Calculated properties

DFT (PBEsol) predicts that Pb4SSeTe2 (No. 5) has an E_form of -0.42 eV/atom.
SevenNet-0 (machine-learned potential) predicts that In4PdNi2 (No. 166) has a compression modulus of 93 GPa.
LDA (VWN) predicts that Ga4Pd2Sc (No. 166) has a density of electronic states g(E) within roughly 0.2 eV on either side of the Fermi level of 0.359 states/eV per atom.
DFT (PBEsol) gives Cd2CaK2Te4 (No. 12) (on the lattice of K2SrCd2Te4) a theoretical electronic band gap of 1.25 eV.
LDA (VWN) gives CoGaAl (P42/mmc) (+3% uniaxial strain along [001], other dimensions held) a density of electronic states g(E) within roughly 0.2 eV on either side of the Fermi level of 0.537 states/eV per atom.
MACE-MPA-0 (machine-learned potential) predicts that Al4BAs4Sb (R3m) has an E_form of -0.16 eV/atom.
HSE06 hybrid DFT gives Lu3ZrAs4 (Cmmm) a volume per atom of 22.1 Å³/atom.
MS1 predicts that Au4Zr (No. 87) has a density of electronic states g(E) within roughly 0.2 eV on either side of the Fermi level of 0.348 states/eV per atom.
DFT (PBEsol) predicts that PbCdK2 (No. 63) has an E_form of -0.16 eV/atom.
PET-MAD-S 1.6 (machine-learned potential) gives Al3B2As5 (No. 119) a volume per atom of 19.0 Å³/atom.
WC predicts that K2MoOCl5 (I4mm) (-1% uniaxial strain along [100]) has a highest spin magnetic moment among all atomic sites of 0.820 μB.
DFT-LDA predicts that AlAg2NaF6 (No. 225) (at 1.5 GPa) has a hole conductivity effective mass (directional harmonic mean) of 3.422 m_0.
r²SCAN+D3(BJ) predicts that AgGaP2SeS5 (P1) has a CBM effective mass of 0.35 m_0.
r²SCAN+rVV10 predicts that MnSn2Se3S3 (No. 8) has a highest spin magnetic moment among all atomic sites of 3.445 μB.
PET-OMat-S (machine-learned potential) gives Bi2CuLiSe4 (No. 10) a compression modulus of 49 GPa.
HSE06 hybrid DFT predicts that WLiRbO4 (No. 173) has a volume per atom of 18.8 Å³/atom.